compound; functional; remark; result
CrPb in contact with a-Al2O3; r2SCAN; "a learned potential made the glass; this method failed a lab check: effective work function on HfO₂"; effective workfunction Φ_eff 4.32 eV
Rh3W in contact with a-SiO2; r2SCAN; a learned potential made the glass; "effective workfunction Φ_eff 4.36 eV; work function Φ of the detached electrode 4.54 eV; unrelaxed W_sep 0.693 J/m^2"
Ag in contact with a-HfO2; r2SCAN; "a learned potential made the glass; this method failed a lab check: effective work function on HfO₂"; effective workfunction Φ_eff 4.00 eV
Ti3Ta in contact with a-HfO2; r2SCAN; "a learned potential made the glass; this method failed a lab check: effective work function on HfO₂"; effective workfunction Φ_eff 3.56 eV
La3Al in contact with a-Al2O3; r2SCAN; "a learned potential made the glass; this method failed a lab check: effective work function on HfO₂"; effective workfunction Φ_eff 3.36 eV
Cr3Rh in contact with a-HfO2; r2SCAN; "a learned potential made the glass; this method failed a lab check: effective work function on HfO₂"; effective workfunction Φ_eff 4.00 eV
Ta3Ti in contact with a-Al2O3; r2SCAN; "a learned potential made the glass; this method failed a lab check: effective work function on HfO₂"; effective workfunction Φ_eff 3.82 eV
Ti3Cd on amorphous SiO2; r2SCAN; a learned potential made the glass; "effective workfunction Φ_eff 3.79 eV; work function Φ of the detached electrode 3.71 eV; unrelaxed W_sep 1.46 J/m^2"
Ti3Co in contact with a-HfO2; r2SCAN; "a learned potential made the glass; this method failed a lab check: effective work function on HfO₂"; effective workfunction Φ_eff 3.54 eV
Mn3Co on amorphous Al2O3; r2SCAN; "a learned potential made the glass; this method failed a lab check: effective work function on HfO₂"; effective workfunction Φ_eff 4.33 eV
Ta3Si in contact with a-HfSiO4; r2SCAN; "a learned potential made the glass; this method failed a lab check: effective work function on HfO₂"; effective workfunction Φ_eff 4.17 eV
Ga in contact with a-HfO2; r2SCAN; "a learned potential made the glass; this method failed a lab check: effective work function on HfO₂"; effective workfunction Φ_eff 3.89 eV